First-principles data

## BiBr6Ir (C2, #5)
r2SCAN shifted to the HSE06 gap + SOC results
calculated blueshift of the absorption onset from the bandgap: 0.12 eV
optical absorption edge at 10 μm⁻¹ (direct transitions only): 2.54 eV
α_direct at λ = 589 nm: 0.00 per μm
limiting efficiency of a 0.5-micrometre-thick solar cell based on the direct absorption spectrum: 14.1 %

## Ba3In2Sb4 (Pnnm, #58)
r2SCAN+rVV10 shifted to the HSE06 gap results
calculated blueshift of the absorption onset from the bandgap: 0.15 eV
optical absorption edge at 10 μm⁻¹ (direct transitions only): 1.76 eV
α_direct at λ = 589 nm: 15 per μm
limiting efficiency of a 0.5-micrometre-thick solar cell based on the direct absorption spectrum: 12.4 %